Within RPBE, MeSH adsorbed on Ir(111), with a quarter layer of O in fcc hollows (2×2) (adsorbed as the whole molecule, 0.98 per square nanometre) is found to have a shortest S_ads–Ir_surf bond distance of 2.37 Å.